First-principles data

crystal	space group	method	formation energy [eV/atom]
HgCd$_{2}$S$_{2}$Te	#156	DFT-PBE	-0.44